DFT (PBEsol) run on InAl3Sb4 (P1) finished: average volume per atom = 30.4 Å³ per atom
PBEsol+DMFT run on Co2Pt (I4/mmm), (110) face, 7.4 Å film finished: largest long-lived d-shell local moment in the paramagnetic state = 1.371 μB, maximum equal-time d-shell moment = 1.815 μB, m*/m_band = 3.041